| formula | symmetry | case | functional | remark | IP [eV] |
|---|---|---|---|---|---|
| Ba4ZrN4 | P-1 | (011) surface, ending in Ba over Ba and N, from the bulk band edges | HSE06 | The ionisation energy lies outside the usual range, so it may be wrong | 1.91 |
| kyawthuite (BiSbO4) | - | (1 1 -1) face, O-terminated, with Bi and O beneath, from the bulk band edges | r2SCAN | - | 6.54 |
| Hf2Sr3O7 | Ccce | (0 0 1) face, terminated by 2 O, with Sr3Hf2O3 beneath, from the bulk band edges | HSE06 | - | 6.73 |
| HfTl2Se3 | P21/m | (0 0 1) face, terminated by a half-occupied layer of Tl, with Se beneath, from the bulk band edges | HSE06 | - | 4.01 |
| Fe2Ba3O6 | I4/mmm | (0 0 1) face, O-terminated, with Ba beneath, from the bulk band edges | HSE06 | - | 4.35 |
| FeBa2O4 | P21/c | (0 1 0) face, BaO-terminated, with BaO beneath, from the bulk band edges | HSE06 | - | 4.57 |
| SrV2O10As2 | P212121 | (0 1 1) face, terminated by O3As (out of O5As), with O, As (out of OAs2) and O beneath, from the bulk band edges | r2SCAN+U | - | 6.28 |
| Pr3NbO4Cl6 | P63/m | (11-20) surface, ending in Cl (out of OCl) over Cl, Cl, Cl (out of PrCl), Pr (out of PrCl), Pr, O (out of OCl) and OCl, from the bulk band edges | r2SCAN | 4f levels left out | 8.73 |